Mg3UN4 [Cmmm, orthorhombic], gap: HSE06, wavelength: 286, period: 78, width: 24, height: 118 by r2SCAN with the gap of HSE06, with independent particles → film's refractive index n at 286 nm 2.82, film's extinction coefficient k at 286 nm 0.75